First-principles data

* Fm-3m Al(111) on Fm-3m CdO(100): r2SCAN+rVV10 with HSE06 band edges (remark: this method failed a lab check: a barrier's change between two metals on one substrate) n-type SBH -1.53 eV, p-type SBH 2.41 eV
* AuGa2 on CdS(0001): r2SCAN with HSE06 band edges (remark: this method failed a lab check: a barrier's change between two contacts on one III–V crystal; this method failed a lab check: a barrier's change between two nitrides or other such compounds on Si or Ge) n-type SBH 0.0291 eV, p-type SBH 2.13 eV
* P6/mmm LaGa2(0001) on Pnma BeAl2O4(100): r2SCAN+rVV10 with HSE06 band edges (remark: this method failed a lab check: a barrier's change between two metals on one substrate) n-type SBH 3.86 eV, p-type SBH 4.54 eV
* gold(111)/1L-GaTe: r2SCAN+rVV10 with HSE06 band edges (remark: this method failed a lab check: a barrier's change between two contacts, against spectra) n-type SBH 0.644 eV, p-type SBH 1.48 eV
* P4/mmm CoPt(001) on Pnnm RuAs2(101): r2SCAN+rVV10 with HSE06 band edges (remark: this method failed a lab check: a barrier's change between two metals on one substrate) n-type SBH 0.386 eV, p-type SBH 0.612 eV
* gold(100) [Fm-3m] on top of AlO2H(100) [Pnma]: r2SCAN+rVV10 with HSE06 band edges (remark: this method failed a lab check: a barrier's change between two metals on one substrate) n-type SBH 4.25 eV, p-type SBH 3.60 eV
* Fm-3m Cu(111) on P63/mmc Li3P(0001): r2SCAN+rVV10 with HSE06 band edges (remark: this method failed a lab check: a barrier's change between two metals on one substrate) n-type SBH 0.105 eV, p-type SBH 1.18 eV
* zirconium nitride (100) [Fm-3m] on top of rubidium chloride (100) [Fm-3m]: r2SCAN+rVV10 with HSE06 band edges (remark: this method failed a lab check: a barrier's change between two metals on one substrate) n-type SBH 0.241 eV, p-type SBH 6.05 eV